First-principles data

[WO₂(H₃SiO₄)₂(OH)]⁻(aq) (distorted trigonal bipyramidal, singlet, ligand bound by 2 O, protonated at O ×6; ligand, in any protonation state: silicate) was studied in ωB97M-V/SMD//B3LYP-D4 with no outer waters, where its IAO charge on W equals 2.12 e, its IAO fragment charge averaged over the H₃SiO₄ ligands equals -0.57 e, its average IAO charge per oxo ligand equals -0.76 e, its OH ligand charge (IAO) equals -0.45 e and its max q_IAO(H) equals 0.431 e.

[WF₂(OH)₄]²⁻ in aqueous solution (octahedrally coordinated, triplet spin state) was studied in ωB97M-V/SMD//B3LYP-D4 with no outer waters, where its IAO charge on W equals 1.77 e, its average IAO charge per F ligand equals -0.71 e, its average OH ligand charge (IAO) equals -0.59 e, its max q_IAO(H) equals 0.378 e and its W spin population equals 1.83.

Within ωB97M-V/SMD//B3LYP-D4 with no outer waters, [WO₂(C₂H₃O₂)(OH)(H₂O)₂](aq) (distorted octahedral, singlet, ligand bound by 1 carboxyl O; ligand, in any protonation state: acetate) is found to have an IAO charge on W of 2.05 e, an IAO-based charge of coordinated acetate of -0.49 e, an OH ligand charge (IAO) of -0.39 e, an average IAO charge per oxo ligand of -0.70 e, an average intrinsic atomic orbital (IAO) charge per coordinated water molecule of 0.11 e and a max q_IAO(H) of 0.438 e.